Calculated properties

## VHfS4 in P-6m2
r2SCAN+D3(BJ) results
DOS near EF (about ±0.2 eV): 0.113 states/eV per atom
spin polarisation near the Fermi level: 71.18 %
largest local magnetic moment (spin contribution): 1.113 Bohr magnetons